Relaxed structures from a DFT study of S substituting for Si at the coincidence interface of tetragonal MoSi2(110) with O-terminated α-quartz SiO2(0001)

They can include metastable forms and reference structures, such as a clean host or a free molecule. Learned potentials proposed many of the starting structures, and made any amorphous part.

A slab (Mo47O84SSi128, net moment 1.7 μB), relaxed in r2SCAN with the first 48 atoms held:
260
Lattice="13.5521 0 0 6.7438 11.755 0 0 0 35.76" pbc="T T F"
Si 11.735 5.017 15.068
Si 16.52 6.663 15.313
Si 7.005 3.799 15.428
Si 12.997 10.16 15.391
Si 10.858 0.272 15.528
Si 2.146 1.629 15.549
O 11.549 3.495 15.582
Si 7.978 8.313 15.636
O 16.354 5.294 16.173
O 13.618 8.91 16.209
O 2.365 0.235 16.319
O 11.591 6.006 16.345
O 16.378 7.924 16.29
O 7.434 2.557 16.372
O 6.739 5.064 16.422
O 17.234 10.795 16.534
O 12.468 11.173 16.567
O 11.331 1.356 16.683
O 1.94 2.75 16.739
O 8.478 7.139 16.692
O 7.2 9.367 16.652
Si 11.523 3.014 17.177
Si 16.282 5.297 17.862
Si 13.972 9.064 17.891
Si 16.12 10.508 17.946
Si 11.7 5.409 17.984
Si 7.162 2.565 18.054
Si 7.144 5.148 18.103
Si 9.457 6.569 18.131
Si 7.121 10.484 18.069
Si 11.685 10.558 18.084
Mo 9.457 11.721 18.245
Si 2.705 2.8 18.276
Mo 13.926 4.008 18.313
Mo 7.139 7.89 18.349
Mo 16.287 7.909 18.286
Mo 18.447 11.67 18.331
Mo 7.171 0.005 18.384
Mo 4.936 3.928 18.43
Mo 9.439 3.941 18.351
Si 13.987 6.564 18.393
Mo 11.673 7.933 18.424
Si 9.317 1.348 18.528
Si 4.974 1.372 18.454
Si 4.962 6.47 18.463
Si 9.544 9.224 18.472
Si 18.451 9.164 18.571
Si 13.327 1.708 18.715
O 4.01 2.947 6.503
O 4.978 1.691 6.685
O 5.432 7.74 6.85
O 13.771 0.627 6.861
O 8.919 5.311 6.884
O 11.009 8.506 6.967
O 15.121 11.38 7.109
O 15.075 5.349 7.19
O 7.621 11.171 7.706
Si 4.429 2.482 7.994
O 8.365 6.206 8.109
O 17.592 9.544 8.064
O 11.445 7.615 8.238
O 15.632 4.367 8.339
Si 5.091 8.265 8.332
Si 9.084 4.778 8.402
O 16.232 9.177 8.428
Si 13.542 0.548 8.459
Si 10.575 8.977 8.453
Si 15.376 10.638 8.483
Si 14.6 5.572 8.723
O 5.464 3.344 8.868
O 3.415 1.701 8.964
O 8.158 3.588 8.965
O 9.071 8.895 8.959
O 12.117 0.212 9.08
O 10.513 4.704 9.112
O 6.391 8.839 9.111
O 13.118 5.209 9.178
O 11.341 10.196 9.186
O 4.343 7.208 9.309
O 14.038 10.13 9.259
O 14.306 1.578 9.434
O 16.224 11.609 9.485
O 15.193 6.77 9.618
Si 6.764 3.545 9.796
Si 7.779 8.752 9.907
Si 11.767 5.09 10.045
Si 2.238 1.77 10.058
Si 12.686 10.219 10.105
Si 10.922 0.046 10.153
Si 16.655 7.013 10.31
O 6.626 4.953 10.576
O 7.828 7.356 10.725
O 6.847 2.32 10.839
O 2.297 3.206 10.78
O 11.476 6.479 10.828
O 10.851 1.415 11.002
O 7.866 9.993 10.953
O 12.665 11.576 10.994
O 2.45 0.573 11.134
O 11.971 3.874 11.102
O 3.406 5.645 11.134
O 12.583 8.931 11.08
O 17.999 10.537 11.128
O 16.55 8.271 11.333
Si 7.285 6.072 11.529
Si 6.497 1.087 11.807
Si 2.719 4.362 11.815
Si 12.04 7.619 11.829
Si 11.323 2.638 11.919
Si 8.498 11.104 11.93
Si 17.295 9.47 12.123
O 8.593 5.431 12.247
O 14.878 4.822 12.501
O 7.881 0.684 12.564
O 6.131 6.503 12.574
O 13.291 7.011 12.644
O 10.001 3.187 12.687
O 3.799 3.756 12.844
O 10.805 8.072 12.793
O 7.251 11.662 12.803
O 5.361 1.561 12.872
O 12.451 2.075 12.943
O 9.65 10.471 12.884
O 16.194 10.28 13.002
O 18.44 8.819 13.082
Si 9.336 4.508 13.334
Si 14.186 5.937 13.438
Si 15.328 11.48 13.645
Si 13.248 0.926 13.744
Si 4.567 2.67 13.742
Si 5.537 7.473 13.715
Si 10.365 9.306 13.742
O 10.549 5.352 14.017
O 15.357 6.734 14.196
O 8.231 4.089 14.432
O 13.206 5.15 14.448
O 11.713 9.811 14.478
O 14.145 10.862 14.539
O 12.171 0.049 14.614
O 9.581 0.607 14.608
O 4.425 6.69 14.582
O 6.829 7.838 14.638
O 14.324 1.654 14.71
O 3.457 1.943 14.67
O 5.637 3.468 14.653
O 9.279 8.838 14.868
Mo 1.567 1.97 20.508
Si 8.338 3.292 20.512
Si 12.814 3.394 20.534
Si 6.067 4.569 20.542
Si 10.571 4.592 20.457
Si 15.076 4.617 20.505
Si 10.583 7.222 20.546
Si 15.121 7.236 20.523
Si 8.28 8.501 20.547
Si 12.826 8.547 20.522
Si 8.317 11.127 20.501
Si 12.835 11.111 20.513
Si 17.317 11.127 20.497
Si 8.298 0.643 20.616
Si 3.796 0.653 20.557
Mo 6.054 1.975 20.629
Mo 10.6 1.963 20.604
Si 3.814 3.317 20.575
Mo 3.803 5.919 20.622
Mo 8.319 5.917 20.558
Mo 12.837 5.933 20.57
Si 6.078 7.206 20.586
Si 17.304 8.512 20.624
Mo 6.065 9.82 20.627
Mo 10.552 9.837 20.639
Mo 15.091 9.823 20.623
Si 12.837 0.568 20.68
Mo 2.673 0.043 22.842
Si 4.949 1.335 22.813
Si 9.479 1.341 22.801
Si 13.993 1.354 22.828
Si 2.665 2.642 22.803
Si 7.188 2.634 22.837
Si 11.708 2.643 22.849
Mo 4.933 3.939 22.843
Mo 9.452 3.938 22.816
Mo 13.968 3.939 22.808
Si 7.2 5.256 22.807
Si 11.709 5.261 22.791
Si 16.22 5.256 22.836
Si 4.917 6.548 22.818
Si 9.425 6.546 22.788
Si 13.946 6.563 22.771
Mo 11.696 7.867 22.832
Mo 16.219 7.867 22.846
Si 9.442 9.174 22.818
Si 13.965 9.182 22.799
Si 18.489 9.175 22.835
Si 11.7 10.477 22.845
Si 16.204 10.469 22.81
Mo 7.205 0.033 22.867
Mo 11.728 0.03 22.856
Mo 7.18 7.866 22.855
Si 7.18 10.463 22.853
Si 10.542 4.596 25.043
Si 15.105 7.24 25.026
Si 3.783 0.65 25.06
Si 8.327 0.68 25.129
Si 12.844 0.695 25.098
Mo 1.561 1.999 25.079
Mo 6.054 1.972 25.122
Mo 10.606 2.001 25.13
Si 3.806 3.303 25.124
Si 8.328 3.303 25.056
Si 6.034 4.595 25.101
Si 15.084 4.604 25.106
Mo 3.781 5.904 25.067
Mo 8.309 5.897 25.077
Mo 12.842 5.912 25.058
Si 6.05 7.199 25.125
Si 10.58 7.22 25.08
Si 8.314 8.484 25.104
Si 12.818 8.52 25.086
Si 17.379 8.528 25.098
Mo 6.034 9.824 25.119
Mo 10.565 9.818 25.086
Mo 15.092 9.829 25.084
Si 8.303 11.122 25.115
Si 12.837 11.129 25.143
Si 17.358 11.136 25.093
Si 12.822 3.308 25.184
Mo 9.462 3.964 27.25
Si 11.626 5.244 27.181
Si 14.005 6.667 27.246
Mo 16.256 7.979 27.235
Mo 7.216 0.04 27.312
Mo 11.769 0.081 27.326
Si 4.863 1.202 27.305
Si 13.965 1.541 27.253
Si 7.226 2.687 27.281
Mo 4.901 3.899 27.288
Mo 7.157 7.779 27.284
Mo 11.742 7.812 27.278
Si 7.204 10.239 27.344
Si 16.228 10.659 27.284
Mo 9.346 11.719 27.301
Si 2.723 2.474 27.37
Mo 13.946 4.074 27.356
Si 7.1 5.197 27.364
Si 16.266 5.454 27.367
Si 4.92 6.54 27.413
Si 9.482 6.585 27.359
Si 9.505 9.12 27.362
Si 13.949 9.238 27.355
Si 11.635 10.414 27.391
Si 9.491 1.406 27.462
Mo 11.701 2.681 27.724
Mo 18.419 9.176 27.656
S 6.06 1.898 29.039
Si 0.368 0.08 29.064
Si 2.64 3.961 29.11
Si 12.803 5.826 29.125
Si 8.302 5.913 29.224
Si 15.539 9.455 29.236

A slab (Mo47O84SSi128, net moment 1.7 μB), relaxed in r2SCAN with the first 48 atoms held:
260
Lattice="13.5521 0 0 6.7438 11.755 0 0 0 35.76" pbc="T T F"
Si 11.735 5.017 15.068
Si 16.52 6.663 15.313
Si 7.005 3.799 15.428
Si 12.997 10.16 15.391
Si 10.858 0.272 15.528
Si 2.146 1.629 15.549
O 11.549 3.495 15.582
Si 7.978 8.313 15.636
O 16.354 5.294 16.173
O 13.618 8.91 16.209
O 2.365 0.235 16.319
O 11.591 6.006 16.345
O 16.378 7.924 16.29
O 7.434 2.557 16.372
O 6.739 5.064 16.422
O 17.234 10.795 16.534
O 12.468 11.173 16.567
O 11.331 1.356 16.683
O 1.94 2.75 16.739
O 8.478 7.139 16.692
O 7.2 9.367 16.652
Si 11.523 3.014 17.177
Si 16.282 5.297 17.862
Si 13.972 9.064 17.891
Si 16.12 10.508 17.946
Si 11.7 5.409 17.984
Si 7.162 2.565 18.054
Si 7.144 5.148 18.103
Si 9.457 6.569 18.131
Si 7.121 10.484 18.069
Si 11.685 10.558 18.084
Mo 9.457 11.721 18.245
Si 2.705 2.8 18.276
Mo 13.926 4.008 18.313
Mo 7.139 7.89 18.349
Mo 16.287 7.909 18.286
Mo 18.447 11.67 18.331
Mo 7.171 0.005 18.384
Mo 4.936 3.928 18.43
Mo 9.439 3.941 18.351
Si 13.987 6.564 18.393
Mo 11.673 7.933 18.424
Si 9.317 1.348 18.528
Si 4.974 1.372 18.454
Si 4.962 6.47 18.463
Si 9.544 9.224 18.472
Si 18.451 9.164 18.571
Si 13.327 1.708 18.715
O 4.007 2.95 6.504
O 4.975 1.695 6.682
O 13.776 0.627 6.862
O 8.921 5.315 6.883
O 5.432 7.741 6.85
O 11.011 8.504 6.967
O 15.113 11.376 7.11
O 15.077 5.347 7.191
O 7.625 11.173 7.709
Si 4.43 2.485 7.994
O 8.368 6.21 8.108
O 17.595 9.547 8.065
O 11.45 7.616 8.24
O 15.635 4.367 8.341
Si 5.095 8.267 8.332
Si 9.087 4.782 8.4
O 16.236 9.178 8.431
Si 13.545 0.551 8.46
Si 10.579 8.979 8.453
Si 15.377 10.638 8.485
Si 14.603 5.573 8.725
O 5.468 3.347 8.864
O 3.419 1.704 8.967
O 8.161 3.592 8.963
O 9.076 8.897 8.962
O 12.121 0.217 9.081
O 10.516 4.708 9.109
O 6.397 8.841 9.107
O 13.122 5.212 9.18
O 11.347 10.2 9.18
O 4.348 7.212 9.313
O 14.044 10.129 9.268
O 14.309 1.582 9.434
O 16.227 11.613 9.481
O 15.198 6.772 9.616
Si 6.767 3.547 9.793
Si 7.783 8.753 9.907
Si 11.769 5.091 10.046
Si 2.24 1.772 10.059
Si 12.687 10.221 10.106
Si 10.924 0.047 10.151
Si 16.659 7.015 10.31
O 6.628 4.954 10.575
O 7.83 7.357 10.724
O 6.85 2.32 10.835
O 2.3 3.206 10.784
O 11.477 6.479 10.831
O 10.851 1.415 11.004
O 7.868 9.993 10.955
O 12.664 11.578 10.995
O 2.45 0.573 11.134
O 11.971 3.874 11.1
O 3.41 5.646 11.133
O 12.576 8.934 11.082
O 17.998 10.536 11.125
O 16.55 8.271 11.335
Si 7.286 6.073 11.528
Si 6.496 1.09 11.806
Si 2.717 4.366 11.816
Si 12.037 7.621 11.832
Si 11.323 2.639 11.919
Si 8.499 11.105 11.93
Si 17.295 9.472 12.122
O 8.593 5.433 12.248
O 14.873 4.832 12.492
O 7.877 0.688 12.566
O 6.131 6.506 12.573
O 10.001 3.188 12.687
O 13.288 7.019 12.65
O 10.8 8.074 12.793
O 7.25 11.663 12.802
O 5.356 1.57 12.865
O 12.451 2.077 12.943
O 3.79 3.764 12.855
O 9.65 10.474 12.886
O 16.194 10.284 13
O 18.441 8.822 13.082
Si 9.336 4.509 13.335
Si 14.184 5.941 13.437
Si 15.327 11.482 13.645
Si 13.247 0.927 13.744
Si 4.565 2.674 13.743
Si 5.537 7.474 13.714
Si 10.364 9.307 13.743
O 10.548 5.353 14.018
O 15.357 6.733 14.196
O 8.23 4.089 14.432
O 13.206 5.149 14.446
O 11.714 9.811 14.478
O 14.146 10.862 14.54
O 12.171 0.049 14.614
O 9.581 0.608 14.608
O 4.424 6.692 14.581
O 6.829 7.839 14.638
O 14.325 1.655 14.709
O 3.459 1.942 14.672
O 5.637 3.47 14.653
O 9.279 8.841 14.87
Mo 1.565 1.974 20.51
Si 8.339 3.293 20.515
Si 12.814 3.396 20.533
Si 6.067 4.568 20.544
Si 10.571 4.591 20.461
Si 15.078 4.619 20.501
Si 10.584 7.221 20.544
Si 15.121 7.236 20.527
Si 8.279 8.499 20.544
Si 12.828 8.547 20.52
Si 8.317 11.127 20.5
Si 12.837 11.112 20.512
Si 17.316 11.126 20.496
Si 8.297 0.642 20.615
Si 3.797 0.655 20.555
Mo 6.055 1.977 20.63
Mo 10.6 1.963 20.601
Si 3.816 3.318 20.577
Mo 3.803 5.921 20.624
Mo 8.319 5.915 20.559
Mo 12.839 5.933 20.576
Si 6.077 7.204 20.586
Si 17.302 8.511 20.625
Mo 6.064 9.819 20.626
Mo 10.554 9.836 20.637
Mo 15.094 9.821 20.623
Si 12.836 0.567 20.678
Mo 2.672 0.046 22.832
Si 4.951 1.338 22.81
Si 9.479 1.343 22.791
Si 13.992 1.349 22.82
Si 2.666 2.641 22.807
Si 7.192 2.634 22.843
Si 11.707 2.643 22.842
Mo 4.931 3.942 22.85
Mo 9.46 3.939 22.827
Mo 13.964 3.942 22.811
Si 7.202 5.254 22.807
Si 11.709 5.266 22.809
Si 16.222 5.255 22.837
Si 4.915 6.545 22.823
Si 9.428 6.546 22.786
Si 13.945 6.562 22.79
Mo 11.7 7.866 22.829
Si 9.44 9.174 22.807
Si 13.966 9.184 22.797
Si 18.488 9.171 22.834
Si 7.178 10.46 22.846
Si 11.701 10.483 22.837
Si 16.203 10.469 22.81
Mo 7.209 0.033 22.866
Mo 11.726 0.028 22.856
Mo 7.177 7.862 22.851
Mo 16.22 7.862 22.857
Si 15.095 7.248 25.035
Si 3.793 0.659 25.067
Si 8.325 0.692 25.131
Si 12.843 0.685 25.105
Mo 1.559 1.986 25.072
Mo 6.054 1.982 25.115
Mo 10.607 1.992 25.126
Si 3.817 3.294 25.138
Si 8.336 3.312 25.073
Si 12.841 3.32 25.134
Si 6.041 4.573 25.106
Si 10.569 4.617 25.088
Si 15.088 4.603 25.104
Mo 3.785 5.887 25.093
Mo 8.313 5.902 25.072
Mo 12.841 5.927 25.093
Si 6.048 7.19 25.126
Si 10.577 7.23 25.068
Si 8.311 8.482 25.09
Si 12.812 8.539 25.07
Si 17.374 8.523 25.101
Mo 6.032 9.811 25.114
Mo 10.553 9.837 25.056
Mo 15.088 9.842 25.09
Si 8.298 11.117 25.09
Si 12.833 11.148 25.139
Si 17.356 11.13 25.095
Mo 11.722 7.872 27.223
Mo 16.256 7.984 27.244
Mo 11.774 0.035 27.341
Mo 7.222 0.069 27.341
Si 4.893 1.162 27.339
Si 13.971 1.496 27.265
Si 2.712 2.445 27.315
Si 7.251 2.661 27.298
Mo 9.475 3.973 27.258
Mo 14.03 3.987 27.29
Si 7.149 5.173 27.312
Si 9.514 6.581 27.334
Si 14.024 6.653 27.313
Mo 7.168 7.755 27.284
Si 9.504 9.111 27.328
Si 13.936 9.254 27.331
Si 7.222 10.208 27.329
Si 16.218 10.64 27.299
Mo 9.338 11.707 27.275
Mo 4.923 3.868 27.394
Si 11.727 5.25 27.409
Si 16.228 5.459 27.384
Si 4.911 6.525 27.42
Si 11.616 10.412 27.363
Si 9.492 1.384 27.521
Mo 11.681 2.656 27.52
Mo 18.427 9.167 27.634
Si 0.374 0.014 29.064
Si 2.593 3.898 29.072
S 12.73 6.424 29.099
Si 5.984 2.083 29.178
Si 8.288 5.908 29.201
Si 15.52 9.409 29.25

A slab (Mo47O84SSi128, net moment 1.7 μB), relaxed in r2SCAN with the first 48 atoms held:
260
Lattice="13.5521 0 0 6.7438 11.755 0 0 0 35.76" pbc="T T F"
Si 11.735 5.017 15.068
Si 16.52 6.663 15.313
Si 7.005 3.799 15.428
Si 12.997 10.16 15.391
Si 10.858 0.272 15.528
Si 2.146 1.629 15.549
O 11.549 3.495 15.582
Si 7.978 8.313 15.636
O 16.354 5.294 16.173
O 13.618 8.91 16.209
O 2.365 0.235 16.319
O 11.591 6.006 16.345
O 16.378 7.924 16.29
O 7.434 2.557 16.372
O 6.739 5.064 16.422
O 17.234 10.795 16.534
O 12.468 11.173 16.567
O 11.331 1.356 16.683
O 1.94 2.75 16.739
O 8.478 7.139 16.692
O 7.2 9.367 16.652
Si 11.523 3.014 17.177
Si 16.282 5.297 17.862
Si 13.972 9.064 17.891
Si 16.12 10.508 17.946
Si 11.7 5.409 17.984
Si 7.162 2.565 18.054
Si 7.144 5.148 18.103
Si 9.457 6.569 18.131
Si 7.121 10.484 18.069
Si 11.685 10.558 18.084
Mo 9.457 11.721 18.245
Si 2.705 2.8 18.276
Mo 13.926 4.008 18.313
Mo 7.139 7.89 18.349
Mo 16.287 7.909 18.286
Mo 18.447 11.67 18.331
Mo 7.171 0.005 18.384
Mo 4.936 3.928 18.43
Mo 9.439 3.941 18.351
Si 13.987 6.564 18.393
Mo 11.673 7.933 18.424
Si 9.317 1.348 18.528
Si 4.974 1.372 18.454
Si 4.962 6.47 18.463
Si 9.544 9.224 18.472
Si 18.451 9.164 18.571
Si 13.327 1.708 18.715
O 4.018 2.942 6.504
O 4.985 1.687 6.69
O 5.425 7.736 6.848
O 13.778 0.624 6.863
O 8.922 5.311 6.887
O 11.008 8.503 6.965
O 15.114 11.376 7.112
O 15.073 5.348 7.188
O 7.626 11.168 7.711
Si 4.431 2.478 7.997
O 8.366 6.203 8.113
O 17.594 9.543 8.067
O 11.449 7.613 8.236
O 15.631 4.365 8.336
Si 5.092 8.262 8.331
Si 9.085 4.774 8.404
O 16.235 9.175 8.429
Si 13.544 0.545 8.461
Si 10.578 8.974 8.453
Si 15.376 10.635 8.486
Si 14.6 5.571 8.723
O 5.463 3.34 8.875
O 3.414 1.698 8.964
O 8.158 3.583 8.963
O 9.075 8.891 8.963
O 12.118 0.21 9.078
O 10.512 4.7 9.116
O 6.396 8.834 9.104
O 13.118 5.209 9.178
O 11.345 10.195 9.182
O 4.345 7.207 9.312
O 14.042 10.124 9.266
O 14.305 1.576 9.437
O 16.225 11.609 9.484
O 15.195 6.768 9.616
Si 6.766 3.546 9.797
Si 7.781 8.753 9.907
Si 11.768 5.09 10.047
Si 2.238 1.77 10.059
Si 12.686 10.22 10.106
Si 10.924 0.046 10.151
Si 16.656 7.013 10.31
O 6.631 4.958 10.57
O 7.828 7.363 10.734
O 6.849 2.326 10.848
O 2.298 3.208 10.776
O 11.475 6.481 10.826
O 7.864 10 10.945
O 10.854 1.417 10.999
O 12.665 11.581 10.988
O 2.451 0.576 11.14
O 11.973 3.877 11.106
O 3.406 5.646 11.137
O 12.578 8.936 11.087
O 17.998 10.538 11.129
O 16.549 8.272 11.331
Si 7.287 6.072 11.529
Si 6.499 1.086 11.808
Si 2.722 4.36 11.815
Si 12.041 7.617 11.83
Si 11.324 2.638 11.919
Si 8.499 11.103 11.929
Si 17.297 9.469 12.122
O 8.596 5.429 12.245
O 14.883 4.817 12.507
O 7.884 0.678 12.56
O 6.133 6.496 12.578
O 13.297 7.007 12.635
O 10.002 3.184 12.687
O 3.805 3.751 12.838
O 10.809 8.065 12.801
O 7.253 11.659 12.806
O 5.365 1.556 12.878
O 12.452 2.072 12.943
O 9.651 10.463 12.877
O 16.198 10.277 13.007
O 18.444 8.816 13.077
Si 9.337 4.506 13.334
Si 14.188 5.935 13.437
Si 15.33 11.477 13.645
Si 13.248 0.924 13.745
Si 4.57 2.667 13.742
Si 5.539 7.47 13.715
Si 10.366 9.303 13.742
O 10.549 5.351 14.017
O 15.358 6.734 14.196
O 8.23 4.088 14.43
O 13.205 5.152 14.447
O 11.713 9.813 14.478
O 14.146 10.862 14.54
O 12.172 0.048 14.615
O 9.581 0.607 14.607
O 4.425 6.691 14.582
O 6.83 7.838 14.637
O 14.324 1.654 14.71
O 3.457 1.944 14.67
O 5.636 3.469 14.654
O 9.279 8.84 14.869
Mo 1.566 1.972 20.509
Si 8.338 3.291 20.51
Si 12.815 3.395 20.533
Si 6.066 4.568 20.542
Si 10.572 4.59 20.458
Si 15.077 4.618 20.506
Si 10.584 7.221 20.54
Si 15.122 7.236 20.525
Si 8.279 8.501 20.544
Si 12.829 8.548 20.522
Si 8.318 11.128 20.5
Si 12.837 11.111 20.514
Si 17.316 11.126 20.498
Si 8.298 0.643 20.618
Si 3.797 0.654 20.555
Mo 6.055 1.975 20.628
Mo 10.6 1.961 20.606
Si 3.815 3.318 20.575
Mo 3.801 5.923 20.626
Mo 8.318 5.917 20.554
Mo 12.84 5.935 20.573
Si 6.076 7.205 20.585
Si 17.303 8.512 20.628
Mo 6.063 9.82 20.627
Mo 10.554 9.836 20.637
Mo 15.095 9.82 20.629
Si 12.835 0.569 20.681
Mo 2.674 0.044 22.836
Si 4.949 1.337 22.811
Si 9.479 1.342 22.805
Si 13.993 1.353 22.826
Si 2.667 2.642 22.803
Si 7.19 2.633 22.835
Si 11.708 2.642 22.847
Mo 4.931 3.944 22.842
Mo 9.456 3.937 22.814
Mo 13.97 3.942 22.81
Si 7.201 5.253 22.8
Si 11.714 5.26 22.792
Si 16.226 5.255 22.846
Si 4.918 6.547 22.822
Si 9.427 6.544 22.776
Si 13.953 6.562 22.778
Mo 11.7 7.864 22.827
Si 9.443 9.172 22.809
Si 13.968 9.186 22.808
Si 18.488 9.173 22.838
Si 7.181 10.463 22.839
Si 11.7 10.481 22.839
Si 16.201 10.473 22.82
Mo 7.209 0.031 22.869
Mo 11.724 0.026 22.865
Mo 7.179 7.865 22.851
Mo 16.22 7.868 22.868
Si 10.558 4.593 25.038
Si 3.793 0.657 25.07
Si 8.32 0.696 25.142
Si 12.839 0.691 25.094
Mo 1.565 1.992 25.069
Mo 6.049 1.986 25.102
Mo 10.604 2.004 25.136
Si 3.814 3.294 25.141
Si 8.327 3.301 25.065
Si 6.043 4.572 25.091
Si 15.094 4.603 25.1
Mo 3.793 5.889 25.096
Mo 8.319 5.887 25.061
Mo 12.853 5.908 25.07
Si 6.054 7.193 25.126
Si 10.582 7.217 25.064
Si 15.107 7.238 25.078
Si 8.315 8.482 25.09
Si 12.802 8.514 25.052
Si 17.346 8.521 25.102
Mo 6.039 9.815 25.114
Mo 10.559 9.819 25.068
Mo 15.072 9.851 25.117
Si 8.302 11.12 25.098
Si 12.826 11.147 25.145
Si 17.35 11.138 25.114
Si 12.828 3.297 25.17
Si 13.958 1.509 27.23
Si 11.641 5.259 27.198
Mo 11.715 7.822 27.244
Mo 7.206 0.059 27.333
Mo 11.786 0.067 27.344
Si 4.898 1.177 27.323
Si 7.243 2.634 27.284
Mo 9.472 3.961 27.255
Mo 13.965 4.027 27.326
Si 7.129 5.189 27.291
Si 9.475 6.583 27.326
Si 13.968 6.622 27.324
Mo 7.189 7.758 27.269
Mo 16.24 7.977 27.25
Si 9.505 9.115 27.348
Si 13.854 9.169 27.292
Mo 9.344 11.716 27.279
Si 2.693 2.459 27.36
Mo 4.931 3.871 27.382
Si 16.248 5.472 27.398
Si 4.906 6.556 27.429
Si 7.263 10.22 27.366
Si 11.611 10.412 27.373
Si 16.247 10.596 27.389
Si 9.524 1.379 27.472
Mo 18.467 9.209 27.489
Mo 11.717 2.691 27.727
Si 0.392 0.075 29.067
Si 2.658 3.941 29.099
S 14.899 9.821 29.09
Si 5.968 2.122 29.178
Si 12.854 5.506 29.208
Si 8.36 5.754 29.194
